[MACE-MPA-0+D3(BJ) (machine-learned potential)] AlIn7S3Se3Te2 (P3m1): C44 = 9.27 GPa, highest Γ-point phonon frequency of the simulation cell = 309.9 1/cm, excess enthalpy over a mechanical mixture of P3m1 In8Te2Se3S3 and P3m1 Al8Te2Se3S3 = 2.012 meV/atom, Poisson's ratio from the Hill-averaged bulk and shear moduli = 0.277